{"compound": "CuPt2Co", "space_group": "R-3m", "method": "PET-OMat-S (machine-learned potential)", "remark": "without LO-TO splitting", "highest zone-center phonon [cm⁻¹]": 236}
{"compound": "β-TaNO", "space_group": "P21/c", "system": "Cr substituting for Ta, 1 in 8", "method": "r²SCAN", "net spin moment of the cell [μB]": 1, "largest spin moment on one atom [μB]": 1.299}
{"compound": "Al4PtGe(1 0 1)", "space_group": "P4/mmm", "system": "t_film = 3.4 Å", "method": "MS1", "work function [eV]": 4.1}
{"compound": "Sc2InAlC", "space_group": "P4/mmm", "system": "Ga substituting for In, 1 in 6", "method": "r²SCAN", "substitution energy [eV]": -0.2}
{"compound": "Pt5Rh2Fe2(0 1 0)", "space_group": "Fmmm", "system": "t_film = 11.4 Å", "method": "PBEsol", "work function [eV]": 5.3}
{"compound": "Zn4Cd3Te7", "space_group": "P1", "system": "Sb(Te) center (site 3 of 7), sublattice concentration 1/14", "method": "HSE06", "substitution energy [eV]": 1.9}
{"compound": "Al4NiSc2Si2", "space_group": "I4/mmm", "method": "PBEsol", "formation energy [eV per atom]": -0.6}
{"compound": "Mo2Cr3Fe", "space_group": "R-3m", "system": "neutral C interstitial, 24-atom cell, from the pure elements", "method": "r²SCAN", "remark": "doubtful: it includes the strain energy of another functional's geometry", "formation energy [eV]": 0.9}
{"compound": "Ge9C", "space_group": "R3m", "system": "Al substituting for Ge (site 8 of 9), 1 in 36", "method": "PBEsol", "density of states within about 0.4 eV of the Fermi level [states/eV per atom]": 0.122}
{"compound": "AlAgY(10-10)", "space_group": "P-62m", "system": "t_film = 6.2 Å", "method": "vdW-DF3-opt2", "work function [eV]": 3.3}
{"compound": "PdSe2", "space_group": "Pa-3", "system": "Bi substituting for Pd, 1 in 8", "method": "rVV10+SOC", "substitution energy [eV]": 0.9}
{"compound": "CrMo2VN4", "space_group": "P-6m2", "system": "Nb(Mo) center, sublattice concentration 1/8", "method": "HSE03", "density of states within about 0.4 eV of the Fermi level [states/eV per atom]": 0.368}
{"compound": "Pt2ZrSe4Te2", "space_group": "Cm", "method": "HSE06+D3(BJ)", "calculated smallest direct gap [eV]": 0.663}
{"compound": "Al5CuNi2Ti2(1 0 0)", "space_group": "P4/mbm", "system": "t_film = 17.4 Å", "method": "HSE12", "work function [eV]": 4.4}
{"compound": "NiPd2Pt3Co4(1 1 0)", "space_group": "P4/mmm", "system": "t_film = 5.6 Å", "method": "r²SCAN", "magnetic moment [μB per atom]": 1.1}
{"compound": "HfTiMo2N4", "space_group": "C2/m", "system": "(010) surface, 7.2 Å film", "method": "PBEsol", "work function [eV]": 3.5}
{"compound": "Pd4PtMg(1 0 0)", "space_group": "Cmmm", "system": "t_film = 7.8 Å", "method": "r2SCAN+SOC", "remark": "doubtful: it includes the strain energy of another functional's geometry", "surface energy [J/m²]": 1.7}
{"compound": "Sn3HfS3Se5", "space_group": "P3m1", "system": "As(S) center (site 3 of 3), sublattice concentration 1/9", "method": "HSE06+D3(BJ)", "calculated widest gap near the Fermi level [eV]": 0.537, "calculated gap between filled and empty levels [eV]": 0.000}
{"compound": "wurtzite gallium nitride", "space_group": "P63mc", "system": "Sb(Ga) center, sublattice concentration 1/18", "experiment": "undoped GaN (P63mc): band gap = 3.4 eV (bulk)", "method": "HSE06", "calculated widest gap near the Fermi level [eV]": 1.992, "calculated gap between filled and empty levels [eV]": 1.992}
{"compound": "ZnHgS2(1 1 0)", "space_group": "Pmn21", "system": "t_film = 10.6 Å", "method": "PBEsol", "surface energy [J/m²]": 0.6}
{"compound": "celestine (strontium sulfate)", "space_group": "Pnma", "system": "(0 0 1) facet, t_film = 3.4 Å", "method": "PBEsol", "electron affinity [eV]": 2.1}
{"compound": "Pb2AlTi5", "space_group": "I4/mcm", "method": "optPBE-vdW", "density of states within about 0.4 eV of the Fermi level [states/eV per atom]": 1.167}
{"compound": "Zr4Ca3SrO12", "space_group": "Pm", "method": "r²SCAN", "volume [Å³ per atom]": 13}
{"compound": "Ti2NbSi6", "space_group": "C222", "system": "(001) surface, 13.1 Å film", "method": "LDA", "calculated band gap [eV]": 0.0}